DFT results

According to r²SCAN+rVV10, a (010) slab of liberite (lithium beryllium silicate) (atoms: as cut, against: water) has a semilocal ionisation energy of 6.67 eV and a semilocal electron affinity of -0.21 eV.
At the r²SCAN+rVV10 level, a (100) slab of BaNbO2N (space group P4/mmm) (atoms: as cut) shows a semilocal ionisation energy of 2.63 eV and a semilocal electron affinity of 2.42 eV.
At the r2SCAN meta-GGA level, a (10-1) slab of ZrSnO4 (space group P2/c) shows a semilocal ionisation energy of 6.87 eV and a semilocal electron affinity of 2.72 eV.
At the r²SCAN+rVV10 level, a (001) slab of Ag2HgSnTe2Se2 (space group C2) shows a semilocal ionisation energy of 5.05 eV and a semilocal electron affinity of 4.91 eV.
According to r²SCAN+rVV10, a (110) slab of B3 beryllium selenide (atoms: as cut) has a semilocal ionisation energy of 5.51 eV and a semilocal electron affinity of 2.44 eV.
According to r²SCAN+rVV10, the (110) surface of Rb2MgO2 (space group Ibam) has a semilocal ionisation energy of 1.58 eV and a semilocal electron affinity of -1.65 eV.
According to r²SCAN+rVV10, a (11-20) slab of HoAuTeS (space group P3m1) (atoms: as cut) (remark: 4f levels left out) has a semilocal ionisation energy of 3.97 eV and a semilocal electron affinity of 2.77 eV.
At the r2SCAN meta-GGA level, the (010) surface of SrIn2O4 (space group Pnma) shows a semilocal ionisation energy of 5.59 eV and a semilocal electron affinity of 2.96 eV.
According to r²SCAN+rVV10, a (11-1) slab of Pb3TiO6 (space group C2/m) has a semilocal ionisation energy of 5.44 eV and a semilocal electron affinity of 4.19 eV.
At the r2SCAN meta-GGA level, the (112) surface of BaLa2ZnO5 (space group I4/mcm) shows a semilocal ionisation energy of 4.85 eV and a semilocal electron affinity of 1.26 eV.
At the r2SCAN meta-GGA level, a (11-1) slab of HfSi2O6 (space group C2/c) shows a semilocal ionisation energy of 8.72 eV and a semilocal electron affinity of 2.50 eV.
At the r²SCAN+rVV10 level, a (001) slab of Sn5(BF4)F9 (space group P2_1/c) shows a semilocal ionisation energy of 6.72 eV and a semilocal electron affinity of 2.52 eV.
At the r²SCAN+rVV10 level, the (110) surface of zinc-blende AlAs (space group F-43m) shows a semilocal ionisation energy of 5.61 eV and a semilocal electron affinity of 3.86 eV. Experiment gives AlAs (F-43m) an ionisation energy of 6 eV. Experiment gives AlAs (zincblende, F-43m) an electron affinity of 3.5 eV (298 K).
According to r²SCAN+rVV10, a (100) slab of ordered BeTe0.5Se0.5 (space group P-4m2) has a semilocal ionisation energy of 5.59 eV and a semilocal electron affinity of 3.37 eV.
At the r²SCAN+rVV10 level, the (0001) surface of KHg(NO3)Cl2 (space group P63/mmc) shows a semilocal ionisation energy of 6.80 eV and a semilocal electron affinity of 2.95 eV.
At the r²SCAN+rVV10 level, a (10-11) slab of MgZn2As2 (space group P-3m1) shows a semilocal ionisation energy of 4.15 eV and a semilocal electron affinity of 3.59 eV.
At the r²SCAN+rVV10 level, a (132) slab of ordered Cd0.2Zn0.8S (space group I-4) shows a semilocal ionisation energy of 6.34 eV and a semilocal electron affinity of 3.96 eV.
At the r²SCAN+rVV10 level, a (11-20) slab of wurtzite gallium nitride shows a semilocal ionisation energy of 6.06 eV and a semilocal electron affinity of 3.71 eV. When GaN (P63mc) is measured, the ionisation energy is 7.5 eV (p-type; sum of electron affinity and band gap). When GaN (wurtzite, P63mc) is measured, the electron affinity is 4.1 eV (298 K).
According to r²SCAN+rVV10, the (30-2) surface of CdAl4P4Se (space group Cm) has a semilocal ionisation energy of 5.98 eV and a semilocal electron affinity of 3.88 eV.
At the r²SCAN+rVV10 level, a (01-12) slab of Bi2Mg4O9 (space group P-3c1) shows a semilocal ionisation energy of 6.84 eV and a semilocal electron affinity of 4.97 eV.
According to r2SCAN meta-GGA, a (001) slab of AuSc3O6 (space group P-1) has a semilocal ionisation energy of 7.04 eV and a semilocal electron affinity of 4.76 eV.
At the r²SCAN+rVV10 level, a (10-10) slab of Rb2SnAs2Se6 (space group P-3) (remark: a learned potential puts a cut that couldn't be used 0.13 J/m² lower) shows a semilocal ionisation energy of 6.23 eV and a semilocal electron affinity of 5.38 eV.
According to r2SCAN meta-GGA, a (100) slab of calcium metatantalate (space group Pmma) (remark: about 0.3 eV more on a face of like energy) has a semilocal ionisation energy of 5.23 eV and a semilocal electron affinity of 1.93 eV.
At the r²SCAN+rVV10 level, a (110) slab of BaMg2Si2O7 (space group Cmcm) (atoms: as cut) shows a semilocal ionisation energy of 7.58 eV and a semilocal electron affinity of 2.64 eV.